Crystal  System  Functional  Remark  Result
amorphous SiO2 with 4.1 OH/nm²  band of the bend of CH bonded to two C (the 5th highest in wavenumber of 6 such; one mode per cell) at the reacting site after the step O-H* + SiPh(OMe)3 → O-SiPh(OMe)2* + MeOH, 1.5 nm² per periodic cell  r²SCAN+rVV10  such values missed their lab check in r2SCAN+rVV10; one small patch, and a learned potential made the glass; the product may have lower forms  ω_harm 951 cm⁻¹; harmonic wavenumber ν̃ of the deuterated analogue (D instead of H) 776 cm⁻¹
clean (2 × 1) Si(001) surface  gain peak (mostly the antisymmetric deformation of CH3 bonded to Si) in the infrared difference spectrum (after less before, reacting groups only, field normal to the surface, 20 cm-1 line width) of the step SiH3CH3(g) → SiH2CH3* + H* (at the two atoms of one dimer (bare Si and bare Si)), 2.4 nm² per periodic cell  r²SCAN+rVV10  the product may have lower forms  ω_harm 1438 cm⁻¹